| compound | case | method | remark | C_Q(¹¹⁵In) [MHz] |
|---|---|---|---|---|
| a-InGaZnO<sub>4</sub> at a low density of 5.24 g/cm³ | In atom (bonded to 6 O at 2.05 to 2.41 Å), defect-free, melt-quenched sample 3 | LAK on r2SCAN geometries | such values missed their lab check, which had only other elements; a learned potential made the glass | 236 |